Calculations on a Zn atom (bonded to 4 O; 2.91 Å from the defect) at interstitial H (charge +1; as a hydroxyl; nearest metals Zn at 2.5 Å, Ga at 2.5 Å, In at 2.6 Å, Zn at 2.6 Å and In at 2.9 Å) in InGaZnO₄ in the amorphous state with HSE06 on r²SCAN geometries (remark: such values missed their lab check; a learned potential made the glass; includes a lasting rearrangement of the glass) yield a ⁶⁷Zn quadrupolar coupling constant C_Q of 21.6 MHz.